Simulation summary

cubic titanium dihydride(110) surface, 7.7 Å thick layer / DFT (PBEsol) / electronic DOS in a window of about ±0.2 eV centered on the Fermi energy 0.487 states/eV per atom
In₃GaAs₂P₂ (space group Amm2) / DFT (PBE) / alloy formation enthalpy from the Amm2 parent compounds In₃GaP₄ and In₃GaAs₄ 7.245 meV atom⁻¹
Sn3SiC4 (space group P-43m), neutral Sn-on-Si antisite, 32-atom cell, from the pure elements / DFT (LDA) / energy of formation 1.8 eV
NiAl, (110) film, about 8 Å thick, with Si for the outermost Al / DFT (LDA) / electronic DOS in a window of about ±0.2 eV centered on the Fermi energy 0.450 states/eV per atom
ZrTi₃O₈ (space group P2), substitutional P on the O site (P_O) (site 3 of 4), sublattice concentration 1/16 / PBE+U / net magnetic moment of the simulation cell (spin only) 1.001 Bohr magnetons / maximum local spin moment 0.426 Bohr magnetons
barium titanium oxide (BaTiO₃) (space group Amm2), substitutional H on the O site (H_O) (next to 2 Ti), x_H = 5.56% / DFT (PBEsol) / cell parameter a 4.000 Å / b 5.619 Å / c lattice constant 5.620 Å / mean dopant-site bond length (CN = 2) 2.102 Å / ΔV/V (per-atom volumes) -1.234 %
BiSb₃S₃Te₃, substitutional Mg on the Sb site (Mg_Sb) (site 2 of 3) in a sheet, sublattice concentration 1/6 / PET-OMat-S+D3(BJ) (machine-learned potential) / substitution energy -1.6 eV
GaAlO₃ (space group R3c), neutral Al vacancy defect (Vac_Al), periodic cell with 40 atoms / DFT (PBEsol) / net magnetic moment of the simulation cell (spin only) 3 Bohr magnetons / maximum local spin moment 0.339 Bohr magnetons